Calculated properties

isolated Mn_ad on Pt(111) (biaxial tension, ε = 1.5%) by PBEsol (remark: not checked against measurements) => surface migration energy by the hopping mechanism, easiest direction 0.157 eV